Computed values

SbGaSe$_2$Te (Pm, monoclinic) was studied in PBE (remark: doubtful: it includes the strain energy of another functional's geometry), where its formation energy equals -0.26 eV/atom.
The (001) surface of B20 MnSi (P213) (4.5 Å film) was studied in LDA, where its density of states within about 0.2 eV of the Fermi level equals 0.686 states/eV per atom, its spin polarisation near the Fermi level equals -31.49 % and its largest spin moment on one atom equals 2.791 μB.
Within PBE+D3(BJ), an ultrathin sheet of HfSnSe$_2$Te$_2$ (Pm, monoclinic) (1 layer) is found to have a mean distance to the nearest neighbour of 2.745 Å, a height between the outermost atoms of 3.436 Å, a lattice constant a of 3.822 Å and a lattice constant b of 6.928 Å.
Within MACE-MPA-0 (machine-learned potential), the (100) surface of MnGaSn (P4/nmm) (10.1 Å film) is found to have a surface energy of 0.84 J/m2.
Within WC, the (010) facet of TiPtSi$_2$ (P2$_1$/m, monoclinic) (5.6 Å film) is found to have a theoretical band gap of 0.00 eV.
In the lab, bulk ZnSe (wurtzite, P63mc) shows a band gap of 2.8 eV (0 K, direct). Within WC, the (11$\bar{2}$0) facet of wurtzite ZnSe (P6$_3$mc, hexagonal) (4.0 Å film) is found to have a theoretical smallest direct gap of 3.021 eV.
Within GFN1-xTB (tight binding), Si3C (P3m1) is found to have a density of states within about 0.4 eV of the Fermi level of 0.157 states/eV per atom.
TiSn3S4TeSe3 (R3m) was studied in PBE+rVV10L (remark: doubtful: it includes the strain energy of another functional's geometry), where its formation energy equals -0.54 eV/atom.
The neutral H interstitial ($\mathrm{H_{i}}$) in Ni$_2$SbTe$_2$ (P6$_3$/mmc, hexagonal) (30-atom cell) was studied in LDA, where its density of states within about 0.4 eV of the Fermi level equals 0.537 states/eV per atom.
RuB$_2$ (Pmmn, orthorhombic) was studied in PBEsol, where its density of states within about 0.2 eV of the Fermi level equals 0.211 states/eV per atom.
Within PBE, TiSiO$_4$ (P2/c, monoclinic) (remark: doubtful: it includes the strain energy of another functional's geometry) is found to have a formation energy of -2.72 eV/atom.
Within PBE, N substituting for O (next to 2 Ru) in Sr2TiRuO6 (P4/mmm) (8.33% N) is found to have a density of states within about 0.4 eV of the Fermi level of 0.157 states/eV per atom.